Computed values

- Al₂B₂P₃Sb [R3m]: r²SCAN lattice constant a 3.669 Å, unit cell dimension c 36.56 Å, density 3.392 g/cm3, mean nearest-neighbour distance 2.125 Å, shortest interatomic distance d_min 1.939 Å
- Ni₄PdCo [P3m1], (11-20) face, film 7.6 angstroms in thickness: HSEsol (remark: doubtful: the run may have ended in a false, metastable or unconverged electronic or spin state) mean density of states in a window of roughly ±0.2 eV centred on E_F 0.231 states/eV per atom, spin polarization near E_F -12.91 %, highest spin magnetic moment among all atomic sites 2.253 μ_B
- CoTi₄Zr [P4/mmm], (110) face, film 8.4 angstroms in thickness: PBEsol vacuum work function 3.94 eV
- Zn₂AuTi [F-43m], (110) face, film 11.0 angstroms in thickness: r²SCAN specific surface energy 1.31 J/m^2